Task: estimate the r²SCAN+SOC result for Na4BaSr3As4 (P-43m) (remark: doubtful).
Answer: hole conductivity effective mass (directional harmonic mean) 2.035 m0

Task: estimate the PET-OMat-S (machine-learned potential) result for monoclinic Ag2In (Cm, no. 8).
Answer: E_f -0.03 eV per atom

Task: estimate the AM05 result for monoclinic GePd5 (C2/m, no. 12) (constrained to the Ni5Ge lattice).
Answer: theoretical energy gap 0.00 eV

Q: What does DFT (r2SCAN) give for orthorhombic B3GaP2Sb2 (Cmm2, no. 35)?
A: The theoretical energy gap is 0.00 eV.